Crystal; System; Functional; Remark; Result
clean W(110) surface; "bis(tert-butylimido)bis(dimethylamido)molybdenum adsorbed on a full inhibitor layer of butanal (bound by butanal → C4H7O* + ½ H2; 4.0 per nm²), simulation cell cross-section 1.48 nm²"; transition-state theory on optB88-vdW//r²SCAN+rVV10; "not checked against measurements; with estimated vibrations"; "log10 of the rate constant of molecular desorption in s⁻¹ (150 °C) 9.3; log10 of the rate constant of molecular desorption in s⁻¹ (250 °C) 11.3; log10 of the rate constant of molecular desorption in s⁻¹ (350 °C) 12.7"
amorphous SiO₂ with 4.1×10¹⁴ OH/cm²; "(ethylcyclopentadienyl)(pyrrolyl)ruthenium adsorbed on a full inhibitor layer of bis(dimethylamino)dimethylsilane (bound by SiMe2(NMe2)2 + H* → SiC4H12N* + C2H7N; 2.1 per nm²), simulation cell cross-section 1.45 nm²"; transition-state theory on rev-vdW-DF2//r²SCAN+rVV10; "not checked against measurements; one patch of a glass that a learned potential made; the slab has a lower form; with estimated vibrations"; log10 of the rate constant of molecular desorption in s⁻¹ (150 °C) 11.9
amorphous Al₂O₃ with 7.2×10¹⁴ OH/cm²; "bis(ethylbenzene)molybdenum adsorbed on a full inhibitor layer of acetic acid (bound by AcOH + OH* → C2H3O2* + H2O; 5.4 per nm²), simulation cell cross-section 1.11 nm²"; transition-state theory on rev-vdW-DF2//r²SCAN+rVV10; "not checked against measurements; one patch of a glass that a learned potential made; the reference layer relaxed to a lower form; the slab has a lower form; with estimated vibrations"; log10 of the rate constant of molecular desorption in s⁻¹ (150 °C) 11.8
bare Ru(0001); "bis(ethylcyclopentadienyl)ruthenium adsorbed on a full inhibitor layer of 1-hexyne (bound by BuCCH → C6H9* + ½ H2; 6.3 per nm²), less one molecule per cell,, 1.57 nm² cell"; transition-state theory on r²SCAN+rVV10; "not checked against measurements; with estimated vibrations"; log10 of the rate constant of molecular desorption in s⁻¹ (150 °C) 12.0
Si(100)-(2×1), with one H on each dimer atom, carrying the product of MoO2Br2 → MoOBr2(H)* + O* (with what it took from the surface in brackets); H2 adsorbed, 1.18 nm² cell; transition-state theory on rev-vdW-DF2//r²SCAN+rVV10; not checked against measurements; "log10 of the rate constant of molecular desorption in s⁻¹ (150 °C) 12.5; log10 of the rate constant of molecular desorption in s⁻¹ (250 °C) 12.4; log10 of the rate constant of molecular desorption in s⁻¹ (350 °C) 12.3; log10 of the rate constant of molecular desorption in s⁻¹ (450 °C) 12.3"
amorphous MoO3 with 4.1 OH per nm² (a model of molybdenum's native oxide), carrying the product of Mo(CO)6 → Mo(CO)5* + CO; H2 adsorbed, simulation cell cross-section 1.46 nm²; transition-state theory on optB88-vdW//r²SCAN+rVV10; "not checked against measurements; one patch of a glass that a learned potential made; the precursor's own reaction is doubtful"; "log10 of the rate constant of molecular desorption in s⁻¹ (150 °C) 12.7; log10 of the rate constant of molecular desorption in s⁻¹ (250 °C) 12.8; log10 of the rate constant of molecular desorption in s⁻¹ (350 °C) 12.9; log10 of the rate constant of molecular desorption in s⁻¹ (450 °C) 12.9"
amorphous HfO₂ with 6.7×10¹⁴ OH/cm²; "tetrakis(dimethylamido)hafnium adsorbed on a full inhibitor layer of acetylacetone (enol) (bound by Hacac + OH* → C5H7O2* + H2O; 3.3 per nm²), simulation cell cross-section 1.19 nm²"; transition-state theory on r²SCAN+rVV10; "not checked against measurements; one patch of a glass that a learned potential made; with estimated vibrations"; log10 of the rate constant of molecular desorption in s⁻¹ (150 °C) 11.6
bare Mo(110); "trimethylgallium adsorbed on a full inhibitor layer of butanethiol (bound by BuSH → C4H9S* + ½ H2; 5.9 per nm²), 1.54 nm² cell"; transition-state theory on optB88-vdW//r²SCAN+rVV10; "not checked against measurements; with estimated vibrations"; "log10 of the rate constant of molecular desorption in s⁻¹ (150 °C) 11.4; log10 of the rate constant of molecular desorption in s⁻¹ (250 °C) 12.3; log10 of the rate constant of molecular desorption in s⁻¹ (350 °C) 12.9"
a-Si₃N₄ surface bearing 4.3 NH₂ groups and 4.3 NH groups per nm²; "tricarbonyl(1,3-cyclohexadiene)ruthenium adsorbed on a full inhibitor layer of acetylacetone (enol) (bound by Hacac + NH2* → C5H7O2* + NH3; 3.4 per nm²), simulation cell cross-section 1.16 nm²"; transition-state theory on optB88-vdW//r²SCAN+rVV10; "not checked against measurements; one patch of a glass that a learned potential made; the slab has a lower form; with estimated vibrations"; "log10 of the rate constant of molecular desorption in s⁻¹ (150 °C) 10.0; log10 of the rate constant of molecular desorption in s⁻¹ (250 °C) 11.5; log10 of the rate constant of molecular desorption in s⁻¹ (350 °C) 12.6"
pristine TiN(100); "(benzene)(1,3-cyclohexadiene)ruthenium adsorbed on a full inhibitor layer of acetylacetone (enol) (bound by Hacac → C5H7O2* + ½ H2; 3.4 per nm²), less one molecule per cell,, simulation cell cross-section 1.78 nm²"; transition-state theory on r²SCAN+rVV10; "not checked against measurements; its electronic state is in doubt; with estimated vibrations"; log10 of the rate constant of molecular desorption in s⁻¹ (150 °C) 11.9
bare Cu(111); "bis(ethylcyclopentadienyl)ruthenium adsorbed on a full inhibitor layer of benzenethiol (bound by PhSH → C6H5S* + ½ H2; 5.4 per nm²), 1.48 nm² cell"; transition-state theory on optB88-vdW//r²SCAN+rVV10; "not checked against measurements; with estimated vibrations"; "log10 of the rate constant of molecular desorption in s⁻¹ (150 °C) 9.8; log10 of the rate constant of molecular desorption in s⁻¹ (250 °C) 11.4; log10 of the rate constant of molecular desorption in s⁻¹ (350 °C) 12.5"